Task: estimate the r2SCAN+rVV10 result for the band of the Ge-H stretch of GeH bonded to three Si (one mode per cell) at the reacting site after the step AsH3(g) → AsH2* + H* (at neighbouring atoms of two dimers in one row (bare Ge and bare Ge)) on bare Si(001) slab with the (2×1) reconstruction (supercell cross-section 2.4 nm²) (remark: the product may have lower forms).
Answer: harmonic vibrational frequency 2090 cm-1, Morse-estimated fundamental ν_01 2009 cm-1 and harmonic vibrational frequency upon H-to-D isotopic substitution 1488 cm-1

Task: estimate the PBEsol at r2SCAN's lattice result for magnesium replacing silicon neighboring carbon replacing oxygen in α-quartz O2Si (charge 0, C1 symmetry, local vibrational mode: the only one, mainly a stretch of O-C) (remark: its lab check passed, but had no case like this; the ground state's spin is unsure; may lie within the host's longitudinal optical band).
Answer: harmonic frequency 1322 cm-1